{"compound": "monoclinic In3Al5P6Sb2", "space_group": "#8", "system": "neutral interstitial Cu (Cu_i), 48-atom supercell", "method": "GGA-PBEsol", "remark": "doubtful: a label or description may not fit the structure that was computed", "DOS within ~0.4 eV of E_F [states/eV per atom]": 0.084}
{"compound": "cubic MgScCu2", "space_group": "#225", "system": "Sn-on-Mg substitution (SnMg), 1/8 substitution", "method": "SOGGA", "DOS within ~0.4 eV of E_F [states/eV per atom]": 0.566}
{"compound": "orthorhombic Nb2Pd", "space_group": "#69", "system": "W-on-Nb substitution (WNb), 1/18 substitution", "method": "r²SCAN+SOC", "DOS within ~0.4 eV of E_F [states/eV per atom]": 0.685}
{"compound": "triclinic Zr3Ge", "space_group": "#1", "method": "r²SCAN+D3(BJ)-ATM", "DOS within ~0.4 eV of E_F [states/eV per atom]": 0.914}